First-principles data

Q: What does r2SCAN give for the (110) ZrSiO$_4$ surface in F$\bar{4}$3m, no. 216 (5.8 Å film)?
A: The calculated lowest direct band-gap energy E$_{dir}$ is 1.632 eV.

Q: What does PBEsol give for neutral As on the Se site (As$_\text{Se}$) (site 1 of 2) in a sheet of As$_2$Se$_3$ (30-atom cell)?
A: The EA is 4.80 eV.

Q: What does r2SCAN give for LaCu$_2$Pt$_3$ in Cmmm, no. 65?
A: The heat of formation is -0.71 eV/atom.

Q: What does PBEsol give for the (110) surface of chalcopyrite AgGaS2 in I-42d (8.0 Å film)?
A: The EA is 4.31 eV.

Task: estimate the LDA result for AuCu3-type ScIn$_3$.
Answer: calculated electronic band gap 0.00 eV

Q: What does vdW-DF give for the (110) zircon-type BiVO$_4$ surface (7.8 Å film)?
A: The ionisation energy is 7.42 eV.

Q: What does PBE give for the (100) IrCoGeSi surface in P2$_1$, no. 4 (4.7 Å film)?
A: The workfunction is 4.64 eV.

Q: What does PBEsol give for CsRbGeF$_6$ in F$\bar{4}$3m, no. 216 (remark: doubtful: it includes the strain energy of another functional's geometry)?
A: The heat of formation is -2.79 eV/atom.

Task: estimate the r²SCAN+rVV10 result for W₂TiMoO₈ in Cm.
Answer: DOS near E$_F$ (about ±0.4 eV) 0.279 states/eV per atom

Task: estimate the rev-vdW-DF2 result for GeSb$_2$Se$_4$ in R3m, no. 160 (remark: doubtful: the gap is so narrow that the bands may be inverted).
Answer: electron effective mass m* 0.15 m_e

Q: What does HSE06@PBE give for a two-dimensional structure of ordered AlTe$_{0.25}$Se$_{0.25}$S$_{0.5}$ (remark: doubtful)?
A: The ionisation energy is 5.83 eV.

Q: What does PBE give for In5PAs4 in I-4m2?
A: The atomic volume is 29.0 Å³/atom.